Computed values

reaction CH3C(O)2CHC(CH)O* + O* → CH3C(O)2CHC(C)O* + OH* on the Ir(100) surface by rev-vdW-DF2 (remark: this method missed its lab check) => activation barrier from the separately adsorbed reactants 1.00 eV
the reaction cyclo[C(CH2O)CHCHCHCH]* + O* → cyclo[C(CHO)CHCHCHCH]* + OH* on Rh(100) by RPBE//rev-vdW-DF2 => activation barrier from the separately adsorbed reactants 1.15 eV
hydrogen-assisted abstraction MoOCl4* + H* → MoOCl3* + HCl* on Mo(321) precovered with 10.8 H per nm², slab cell with a surface area of 1.11 nm² by RPBE//rev-vdW-DF2 (remark: it may split as it lands; close to its periodic image, so may depend on the cell's size; the path's real top is probably higher; only an estimate, as no saddle converged; further bonds break past the saddle) => activation barrier from the separately adsorbed reactants 0.95 eV